Compound & Space group & Theory & Remark & E_mix (ref. MgC2 and SrC2, both C2/m) [meV per atom] \\
\hline
SrMg3C8 & Cm & HSE & doubtful: the cell and its end members may not have kept one structure & 68.34 \\